DFT results

PtCaGeSi₂ [#107] by SCAN → density of states within about 0.2 eV of the Fermi level 0.260 states/eV per atom
Ba₂KSbO [#123] by MS1 → mean electron mass 0.18 electron masses
Cd₃HgO₄ [#47], +3% [010] uniaxial strain, lateral dimensions fixed by GGA-PBEsol (remark: without LO-TO splitting) → top optical phonon 379 cm⁻¹
Ga₂IrRu₃Ca₄Si₂ [#42] by PET-MAD-S 1.6 (machine-learned potential) → volume 21 Å³ per atom
Zn3Se2Te [Imm2], -1.5% biaxial strain in the (001) plane by SevenNet-l3i5+D3(BJ) (machine-learned potential) → volume 24 Å³ per atom
Al₂ScN₃ [#44] by HSE → calculated smallest direct gap 3.762 eV
InSc₂Cd [#12] by GGA-PBEsol → volume 21 Å³ per atom
PdNiVTi₅ [#25] by GGA-PBEsol (remark: without LO-TO splitting) → top optical phonon 321 cm⁻¹
LiLaSrSSe₂ [#63] by r2SCAN+D3(BJ)-ATM → calculated band gap 2.2 eV
Cd₆SeS₅ [#189] by DFT-LDA → bulk modulus 95 GPa
Hg₂MgSeTe₂ [#156] by HSE → calculated band gap 0.3 eV
ZnAgMg₂Ba [#107] by GGA-PBEsol → density of states within about 0.2 eV of the Fermi level 0.704 states/eV per atom, shear modulus (Hill average) 9.34 GPa, Young's modulus (Hill average) 25.91 GPa, elastic constant C11 41.64 GPa, elastic constant C12 37.06 GPa, elastic constant C13 34.44 GPa
CrAlS3 [Cmc21] by rVV10 → net moment 0.6 μB per atom
LiPdSr₂N [#123] by HSE12 (remark: without LO-TO splitting) → top optical phonon 548 cm⁻¹
SrGaTaSe5 [C2/c] by SevenNet-l3i5 (machine-learned potential) → volume 27 Å³ per atom
AgAuZr₂ [#65] by PET-OMat-S (machine-learned potential) → energy of formation -0.3 eV per atom
Ru2RhAl [P2/m] by DFT-LDA → density of states within about 0.2 eV of the Fermi level 1.042 states/eV per atom, mean Fermi velocity 3.437 10⁵ m/s
PbSi₄O₉ [#5] by mTASK → calculated smallest direct gap 5.484 eV
Zn₃PbS₄ [#215] by r²SCAN → mean electron mass 0.34 electron masses
YScPd2Ga2 [P-3m1] by HSE → density of states within about 0.2 eV of the Fermi level 0.426 states/eV per atom
TiTa2AlC2 [P63/mmc], on the lattice of TiMo2AlC2 by r²SCAN → mean distance to the nearest neighbour 2.235 Å, mean distance from the Ta site to its 3 nearest neighbours 2.122 Å
RbPBr6 [C2/m] by GGA-PBEsol → density 3.690 g/cm³, mean distance to the nearest neighbour 2.513 Å, lattice constant a 10.75 Å, lattice constant b 7.741 Å, lattice constant c 7.962 Å, β of the conventional cell 126.0 °
CaMg2CdO4 [Cmmm] by HSE → calculated smallest direct gap 4.475 eV
In₂Ti₆ON [#225] by MACE-MPA-0 (machine-learned potential) → shear modulus (Hill average) 69.11 GPa, Young's modulus (Hill average) 175.8 GPa, highest zone-centre vibration of the computed cell 452.0 cm⁻¹, energy of mixing from Ti3InN and Ti3InO in the Pm-3m structure 1.490 meV/atom, Poisson's ratio (Hill average) 0.272, longitudinal speed of sound in a polycrystal 6.009 km/s